According to DFT (PBE), a Ga2NP(100) slab (#31) (3.5 Å thin film) (remark: doubtful: it includes the strain energy of another functional's geometry) has a surface energy of 0.5 J/m2.
According to r2SCAN meta-GGA, a MgCd2SeTe2(11-20) slab (#156) (4.5 Å thin film) has a surface energy of 0.3 J/m2.
According to MS2, a HfSnO4(100) slab (#65) (6.8 Å thin film) (remark: doubtful: it includes the strain energy of another functional's geometry) has a surface energy of 1.0 J/m2.
At the DFT (PBE) level, a tetragonal germanium disulfide(110) slab (#122) (9.8 Å thin film) (remark: doubtful: it includes the strain energy of another functional's geometry) shows a surface energy of 0.5 J/m2.
According to DFT (PBE), a Ti2CSi(100) slab (#31) (6.0 Å thin film) has a surface energy of 2.0 J/m2.
According to Stillinger-Weber (force field), a Hg2ZnTe3(010) slab (#44) (13.8 Å thin film) has a surface energy of 0.4 J/m2.
According to DFT (PBE), a Ru2GeSi(001) slab (#4) (9.6 Å thin film) has a surface energy of 2.1 J/m2.
According to RPBE+D3, the (100) surface of Li2Sn5 (P4/mbm) (5.1 Å film) (remark: doubtful: it includes the strain energy of another functional's geometry) has a surface energy of 0.6 J/m2.
At the PET-OMAD-S (machine-learned potential) level, a titanium monosilicide(100) slab (#65) (10.9 Å thin film) shows a surface energy of 1.7 J/m2.
According to DFT (PBE), a TaW3(0001) slab (#166) (5.6 Å thin film) has a surface energy of 3.4 J/m2.
According to r2SCAN meta-GGA, a SnPtTe4(100) slab (#12) (21.9 Å thin film) (remark: doubtful: it includes the strain energy of another functional's geometry) has a surface energy of 0.0 J/m2.
According to PET-MAD-S 1.6 (machine-learned potential), a Ti3CN2(010) slab (#65) (19.1 Å thin film) has a surface energy of 1.6 J/m2.
According to DFT (PBE), a B2Te5(100) slab (#87) (12.0 Å thin film) has a surface energy of 0.2 J/m2.
According to PET-OMAD-S (machine-learned potential), the (010) surface of ScAlN2 (C2/m) (7.6 Å film) has a surface energy of 2.9 J/m2.
According to PET-OMat-S (machine-learned potential), a nickel(II) sulfide(101) slab (#131) (11.4 Å thin film) has a surface energy of 0.7 J/m2.
According to PET-OMAD-S (machine-learned potential), the (100) surface of InGaAl2N4 (I-4) (6.8 Å film) has a surface energy of 2.5 J/m2.
According to r2SCAN meta-GGA, a Zr2Ir(101) slab (#140) (10.6 Å thin film) has a surface energy of 1.9 J/m2.
According to r2SCAN meta-GGA, an Ag2CuAl2(001) slab (#71) (20.4 Å thin film) (remark: doubtful: it includes the strain energy of another functional's geometry) has a surface energy of 1.3 J/m2.
At the DFT (PBEsol) level, an In3P2Sb(010) slab (#44) (6.4 Å thin film) shows a surface energy of 0.7 J/m2.
At the DFT (PBE) level, a RuNiAl2(110) slab (#123) (6.3 Å thin film) shows a surface energy of 1.9 J/m2.
According to DFT (PBEsol), an AgCu6(001) slab (#12) (17.2 Å thin film) has a surface energy of 2.0 J/m2.
At the PBE+D3(BJ) level, the (100) surface of Mg2ZnO3 (C2/m) (6.4 Å film) (remark: doubtful: it includes the strain energy of another functional's geometry) shows a surface energy of 1.3 J/m2.
According to SevenNet-0 (machine-learned potential), a fcc rhodium(110) slab (4.0 Å thin film) has a surface energy of 2.0 J/m2.
According to DFT (PBEsol), a PtCu2(010) slab (#11) (6.7 Å thin film) has a surface energy of 2.1 J/m2.